First-principles data

gadolinium-doped wurtzite Al<sub>0.75</sub>Sc<sub>0.25</sub>N (8.33% of cation sites), stress-free, one quasi-random Al32Sc12Gd4N48 cell, lowest unconstrained path found for polarization reversal in 48 formula units by DFT-LDA (remark: not checked against measurements) -> activation barrier for ferroelectric switching 63.8 meV per formula unit
polar o-phase HfO<sub>2</sub> with Si on 6.25% of cation sites, the dopants occupying neighbouring cation planes one after another, perpendicular to the Pca2_1 c axis, stress-free, Hf30Si2O64 cell, uniform polarization reversal through the tetragonal structure by HSE06 on r2SCAN+rVV10 geometries (remark: not checked against measurements; the tetragonal structure is distorted) -> activation barrier for ferroelectric switching 21.6 meV per formula unit
wurtzite AlN with Gd on 16.7% of the cation sites, (0001) film at +3% biaxial strain, one quasi-random Al40Gd8N48 cell, uniform polarization reversal through the layered hexagonal structure by DFT-LDA (remark: not checked against measurements) -> activation barrier for ferroelectric switching 218.9 meV per formula unit, energy difference between the reversed and initial states at fixed dopant positions 3.7 meV per formula unit
magnesium-doped wurtzite ZnO (16.7% of cation sites), (0001) film at -3% biaxial strain, one quasi-random Zn40Mg8O48 cell, uniform polarization reversal through the layered hexagonal structure by DFT (PBEsol) (remark: not checked against measurements) -> activation barrier for ferroelectric switching 346.3 meV per formula unit, energy difference between the reversed and initial states at fixed dopant positions -0.1 meV per formula unit
polar orthorhombic (Pca21) Hf<sub>0.5</sub>Zr<sub>0.5</sub>O<sub>2</sub>, (111) film at -1% biaxial strain, one quasi-random Hf16Zr16O64 cell, uniform polarization reversal through the tetragonal structure by DFT (PBEsol) (remark: not checked against measurements) -> activation barrier for ferroelectric switching 59.0 meV per formula unit, c-axis spontaneous polarization, half the polarization change on switching 56.6 μC/cm2
yttrium-doped ZrO<sub>2</sub> in the polar Pca2_1 phase, Y on 6.25% of cation sites with compensating V_O on 1.56% of O sites, (111) film at -3% biaxial strain, one quasi-random Zr30Y2O63 cell, uniform polarization reversal through the tetragonal structure by r2SCAN+rVV10 (remark: not checked against measurements; the path passes a structure below both polar states) -> activation barrier for ferroelectric switching 19.0 meV per formula unit
wurtzite AlN with B on 25% of the cation sites, with the dopants filling adjacent basal planes in turn, stress-free, Al36B12N48 cell, lowest unconstrained path found for polarization reversal in 48 formula units by HSE06 on r2SCAN+rVV10 geometries (remark: not checked against measurements) -> activation barrier for ferroelectric switching 59.2 meV per formula unit
gallium-doped wurtzite Al<sub>0.75</sub>Sc<sub>0.25</sub>N (8.33% of cation sites), (0001) film at +2% biaxial strain, one quasi-random Al32Sc12Ga4N48 cell, lowest unconstrained path found for polarization reversal in 48 formula units by DFT-LDA (remark: not checked against measurements) -> activation barrier for ferroelectric switching 58.8 meV per formula unit
polar orthorhombic (Pca21) HfO<sub>2</sub>, (001) film at 0% biaxial strain, uniform polarization reversal with the polar and spacer layers swapping roles by r2SCAN meta-GGA (remark: not checked against measurements) -> activation barrier for ferroelectric switching 87.1 meV per formula unit, c-axis spontaneous polarization, half the polarization change on switching 52.1 μC/cm2
scandium-doped wurtzite GaN (8.33% of cation sites), (0001) film at -3% biaxial strain, one quasi-random Ga44Sc4N48 cell, uniform polarization reversal through the layered hexagonal structure by DFT (PBEsol) (remark: not checked against measurements) -> activation barrier for ferroelectric switching 619.1 meV per formula unit, energy difference between the reversed and initial states at fixed dopant positions -0.1 meV per formula unit
magnesium-doped wurtzite ZnO (8.33% of cation sites), stress-free, one quasi-random Zn44Mg4O48 cell, lowest unconstrained path found for polarization reversal in 48 formula units by HSE06 on r2SCAN+rVV10 geometries (remark: not checked against measurements) -> activation barrier for ferroelectric switching 51.9 meV per formula unit
boron-doped wurtzite AlN (16.7% of cation sites), (0001) film at +1% biaxial strain, one quasi-random Al40B8N48 cell, lowest unconstrained path found for polarization reversal in 48 formula units by DFT-LDA (remark: not checked against measurements) -> activation barrier for ferroelectric switching 81.6 meV per formula unit
polar orthorhombic HfO<sub>2</sub> with both Si substitution (6.25% of cation sites) and uncompensated O-site vacancies (3.12% of O sites), stress-free, one quasi-random Hf30Si2O62 cell, uniform polarization reversal with the polar and spacer layers swapping roles by HSE06 on r2SCAN+rVV10 geometries (remark: not checked against measurements) -> activation barrier for ferroelectric switching 59.3 meV per formula unit
polar o-ZrO<sub>2</sub> with 6.25% of the cations replaced by Ge, stress-free, one quasi-random Zr30Ge2O64 cell, uniform polarization reversal with oxygen crossing the cation planes, through Pbcm by DFT-LDA (remark: not checked against measurements) -> activation barrier for ferroelectric switching 134.9 meV per formula unit, energy difference between the reversed and initial states at fixed dopant positions 0.3 meV per formula unit, c-axis spontaneous polarization, half the polarization change on switching 75.2 μC/cm2
strontium-doped wurtzite ZnO (25% of cation sites), stress-free, one quasi-random Zn36Sr12O48 cell, uniform polarization reversal through the layered hexagonal structure by HSE06 on r2SCAN+rVV10 geometries (remark: not checked against measurements) -> activation barrier for ferroelectric switching 149.5 meV per formula unit
magnesium-doped wurtzite ZnO (33.3% of cation sites), (0001) film at -3% biaxial strain, one quasi-random Zn32Mg16O48 cell, lowest unconstrained path found for polarization reversal in 48 formula units by DFT-LDA (remark: not checked against measurements) -> activation barrier for ferroelectric switching 71.6 meV per formula unit